First-principles data

Task: estimate the DFT-HSE06 result for a defect pair of an indium atom occupying a hafnium lattice site and interstitial copper (In(Hf)–Cuᵢ) in m-HfO₂ (charge +1, spin 1/2, about C1 symmetry, nucleus: O with 1 Cu at 1.91 Å, 2 Hf at 2.09 to 2.18 Å and 1 In at 2.24 Å, 1.91 Å from the atom with the most spin).
Answer: oxygen-17 hyperfine interaction tensor eigenvalue closest to zero -26.9 MHz, intermediate-magnitude principal value of the ¹⁷O hyperfine tensor -27.4 MHz, ¹⁷O HFC principal value Aii (greatest in magnitude) -72.7 MHz and core correction A1c to the ¹⁷O Fermi-contact hyperfine coupling 11.9 MHz

Task: estimate the DFT-HSE06 result for a defect pair of a calcium atom occupying an aluminum lattice site and a fluorine atom occupying an oxygen lattice site (Ca(Al)–F(O)) in alpha-Al₂O₃ (charge -1, spin 1/2, about C1 symmetry, nucleus: O with 4 Al at 1.82 to 2.04 Å, 2.03 Å from the atom with the most spin) (remark: this charge is never the stable one).
Answer: oxygen-17 hyperfine interaction tensor eigenvalue closest to zero -141 MHz, intermediate-magnitude principal value of the ¹⁷O hyperfine tensor -141 MHz, ¹⁷O HFC principal value Aii (greatest in magnitude) -172 MHz and core correction A1c to the ¹⁷O Fermi-contact hyperfine coupling 5.78 MHz

Task: estimate the DFT-HSE06 result for Co on Zr's site in monoclinic ZrO2 (P21/c) (charge 0, spin 5/2, about C1 symmetry, nucleus: O with 1 Co at 1.84 Å and 2 Zr at 2.11 to 2.18 Å, 1.84 Å from the atom with the most spin).
Answer: oxygen-17 hyperfine interaction tensor eigenvalue closest to zero -10.6 MHz, intermediate-magnitude principal value of the ¹⁷O hyperfine tensor -19.9 MHz, ¹⁷O HFC principal value Aii (greatest in magnitude) -21.6 MHz and core correction A1c to the ¹⁷O Fermi-contact hyperfine coupling 8.62 MHz

Task: estimate the DFT-HSE06 result for a defect pair of a zirconium atom occupying a silicon lattice site and a zirconium atom occupying a silicon lattice site (Zr(Si)–Zr(Si)) in α-quartz SiO₂ (P3₂21, #154) (charge -1, spin 1/2, about C1 symmetry, nucleus: O with 2 Si at 1.61 to 1.62 Å, 3.58 Å from the atom with the most spin) (remark: a lower, rearranged state exists).
Answer: oxygen-17 hyperfine interaction tensor eigenvalue closest to zero -11.2 MHz, intermediate-magnitude principal value of the ¹⁷O hyperfine tensor -11.3 MHz, ¹⁷O HFC principal value Aii (greatest in magnitude) -14.0 MHz and core correction A1c to the ¹⁷O Fermi-contact hyperfine coupling 0.34 MHz

Q: What does DFT-HSE06 give for Zn on La's site in hexagonal La2O3 (P-3m1) (charge 0, spin 1/2, about Cs symmetry, nucleus: O with 5 La at 2.70 to 2.80 Å and 3 O at 2.97 to 3.11 Å, with the most spin) (remark: a lower, rearranged state exists)?
A: The oxygen-17 hyperfine interaction tensor eigenvalue closest to zero is 86.0 MHz, the intermediate-magnitude principal value of the ¹⁷O hyperfine tensor is 86.6 MHz, the ¹⁷O HFC principal value Aii (greatest in magnitude) is -291 MHz and the core correction A1c to the ¹⁷O Fermi-contact hyperfine coupling is 108 MHz.

Task: estimate the DFT-HSE06 result for F on O's site next to N on O's site in anatase TiO2 (I41/amd) (charge +1, spin 1/2, about Cs symmetry, nucleus: O with 3 Ti at 1.81 to 2.06 Å, 2.55 Å from the atom with the most spin) (remark: this charge is never the stable one).
Answer: oxygen-17 hyperfine interaction tensor eigenvalue closest to zero -0.82 MHz, intermediate-magnitude principal value of the ¹⁷O hyperfine tensor 0.99 MHz, ¹⁷O HFC principal value Aii (greatest in magnitude) -4.60 MHz and core correction A1c to the ¹⁷O Fermi-contact hyperfine coupling 1.69 MHz

Q: What does DFT-HSE06 give for Si on Hf's site next to Ti on Hf's site in HfSiO4 (I41/amd) (charge +1, spin 1/2, about C1 symmetry, nucleus: O with 1 Si at 1.56 Å and 1 Hf at 2.01 Å, 2.63 Å from the atom with the most spin)?
A: The oxygen-17 hyperfine interaction tensor eigenvalue closest to zero is 3.19 MHz, the intermediate-magnitude principal value of the ¹⁷O hyperfine tensor is 3.36 MHz, the ¹⁷O HFC principal value Aii (greatest in magnitude) is -20.7 MHz and the core correction A1c to the ¹⁷O Fermi-contact hyperfine coupling is 6.51 MHz.